DFT results

RPBE//rev-vdW-DF2 predicts that the reaction Cu(hfac)(cod)(g) + 11/2 O3(g) → Cu(s) + cod(g) + 5/4 CF4(g) + 15/4 CO2(g) + 11/2 O2(g) + HF(g) (cod: 1,5-cyclooctadiene, hfac: hexafluoroacetylacetonate) (remark: this method missed its lab check, putting depositions too far uphill) has a reaction energy (electronic) of -21.44 eV, a thermodynamic driving force as ΔG of reaction at 200 °C, each gas at 1 bar of -25.68 eV, a thermodynamic driving force as ΔG of reaction at 300 °C, each gas at 1 bar of -26.55 eV and a thermodynamic driving force as ΔG of reaction at 400 °C, each gas at 1 bar of -27.41 eV.